Simulation summary

Compound  Space group  Method  Volume [Å³/atom]
tetragonal rubidium europium bismuth antimonide (Rb2Eu2BiSb)  P4mm, no. 99  r²SCAN+rVV10  43.8
monoclinic Ce2EuSi2S8  Cc, no. 9  r2SCAN meta-GGA  24.4